First-principles data

compound  space group  case  theory  result
Cs2LiAuF6  I4/mmm  +4.5% shear, axes [110] and [001]  r2SCAN+D3(BJ)  strain energy Es 2.051 meV atom⁻¹; shear component of the stress tensor 0.858 GPa
Al3PAs2  Imm2  +3% (001) biaxial strain  PET-OMat-S (machine-learned potential)  strain energy Es 13.62 meV atom⁻¹; mean in-plane stress (negative in compression) 3.150 GPa